1. gaseous ZnH(SiMe3), name: hydrido(trimethylsilyl)zinc: binary-encounter-Bethe (BEB) theory on G0W0 levels//ωB97X-D3(BJ) (remark: not checked against measurements) electron-impact ionization rate coefficient (Maxwellian electrons, kT = 2 eV) 5.9e-16 m³/s, electron-impact ionization rate coefficient (Maxwellian electrons, kT = 3 eV) 4.3e-15 m³/s, electron-impact ionization rate coefficient (Maxwellian electrons, kT = 5 eV) 2.6e-14 m³/s, electron-impact ionization rate coefficient (Maxwellian electrons, kT = 10 eV) 1.3e-13 m³/s